Simulation summary

Calculations on YPd5Sn in P4/mmm with HSE06 yield an electronic density of states near the Fermi level (within about 0.4 eV) of 0.159 states/eV per atom.
With PBEsol, we obtain for Ga2Ni2Ca in Fmmm an electronic density of states near the Fermi level (within about 0.4 eV) of 0.591 states/eV per atom.
With r²SCAN+SOC, we obtain for a neutral Sn vacancy (site 1 of 3) in Ni2Au3CuSn6 in P-3m1 (36-atom cell) an electronic density of states near the Fermi level (within about 0.4 eV) of 0.404 states/eV per atom.
With r²SCAN+rVV10, we obtain for a neutral vacant Ga site in Ga2CuRh2MnTi2 in P-4m2 (supercell of 32 atoms) an electronic density of states near the Fermi level (within about 0.4 eV) of 0.483 states/eV per atom.
With r2SCAN, we obtain for Cd substituting for Mn (site 1 of 2) in Mn4CrSe8 in R-3m (1 in 8) an electronic density of states near the Fermi level (within about 0.4 eV) of 0.306 states/eV per atom, a spin polarization near the Fermi level of 97.05 %, a total magnetization of the cell of 31 μB and a largest local magnetic moment (spin contribution) of 4.386 μB.
Calculations on Y4Ga3Au in Cm with HSE06 yield an electronic density of states near the Fermi level (within about 0.4 eV) of 0.634 states/eV per atom.
With LDA, we obtain for a neutral native Ca interstitial in NbCa5N4F2 in Amm2 (supercell of 36 atoms) an electronic density of states near the Fermi level (within about 0.4 eV) of 0.183 states/eV per atom.
Calculations on neutral antisite Ni on the Ge sublattice (9-fold site) in Ni4TiHf2Ge4 in Immm (supercell of 33 atoms) with HSE12 yield an electronic density of states near the Fermi level (within about 0.4 eV) of 0.271 states/eV per atom.
Calculations on an Ag-for-Mo substitution in molybdenum diphosphide in Cmc21 (25% Ag doping) with HISS yield an electronic density of states near the Fermi level (within about 0.4 eV) of 0.203 states/eV per atom.
Calculations on a vanadium-for-Ti substitution (site 1 of 3) in ordered Zr0.25Ti0.75PtSi in Pm (1 in every 6 substituted) with r2SCAN yield an electronic density of states near the Fermi level (within about 0.4 eV) of 0.389 states/eV per atom, a spin polarization near the Fermi level of 8.28 %, a total magnetization of the cell of 0.917 μB and a largest local magnetic moment (spin contribution) of 1.711 μB.
Calculations on a Zn-for-Fe substitution in FeTa4P in P4/mcc (1 in every 4 substituted) with vdW-DF-cx yield an electronic density of states near the Fermi level (within about 0.4 eV) of 0.809 states/eV per atom.
Calculations on a Zr-for-Ta substitution in Ru6NbTa2Ti3 in P-3m1 (1 in every 8 substituted) with LDA yield an electronic density of states near the Fermi level (within about 0.4 eV) of 1.050 states/eV per atom.
With HSE12s, we obtain for GaZn3Pt4Ca2 in P-4m2 an electronic density of states near the Fermi level (within about 0.4 eV) of 0.271 states/eV per atom.
Calculations on an I-for-Te substitution (site 3 of 4) in SnHfTe4 in P3m1 (1 in every 16 substituted) with TM yield an electronic density of states near the Fermi level (within about 0.4 eV) of 0.373 states/eV per atom.
With HSE06, we obtain for Ni9Nb3Ti2Zr in P1 an electronic density of states near the Fermi level (within about 0.4 eV) of 0.638 states/eV per atom.
With OFR2, we obtain for moncheite (platinum ditelluride) an electronic density of states near the Fermi level (within about 0.4 eV) of 0.376 states/eV per atom.
Calculations on W in Pm-3n with LDA yield an electronic density of states near the Fermi level (within about 0.4 eV) of 0.408 states/eV per atom.
Calculations on neutral antisite Ti on the Ag sublattice (4-fold site) in Ag3Ti3S8 in R-3m (supercell of 28 atoms) with r²SCAN+D3(BJ)-ATM yield an electronic density of states near the Fermi level (within about 0.4 eV) of 0.438 states/eV per atom.
Calculations on L12 Pd3V with HSE06 (remark: not the ground state) yield an electronic density of states near the Fermi level (within about 0.4 eV) of 0.778 states/eV per atom, a spin polarization near the Fermi level of 32.55 % and a largest local magnetic moment (spin contribution) of 2.197 μB.
Calculations on Mn substituting for Fe (4-fold site) in UFe2P2 in P4/nmm (25% Mn) with PBEsol (remark: doubtful: the average over energy may be far from the value at the Fermi level itself, and can even change the other way) yield an electronic density of states near the Fermi level (within about 0.4 eV) of 1.080 states/eV per atom.
With HSE06, we obtain for a Li-for-Cu substitution in Cu3Au-type Cu3Pd (1 in every 24 substituted) an electronic density of states near the Fermi level (within about 0.4 eV) of 0.231 states/eV per atom.
Calculations on an I-for-Te substitution in a sheet of GeTiTe3 (1 in every 24 substituted) with LDA yield an electronic density of states near the Fermi level (within about 0.4 eV) of 0.757 states/eV per atom.
Calculations on Mg substituting for In in Y5Ag2In in I4/mcm (1 in 4) with r2SCAN yield an electronic density of states near the Fermi level (within about 0.4 eV) of 1.118 states/eV per atom.
With HSE06, we obtain for Pb substituting for Ti (site 4 of 4) in HfTi4NbN6 in Pm (1 in 8) an electronic density of states near the Fermi level (within about 0.4 eV) of 0.249 states/eV per atom.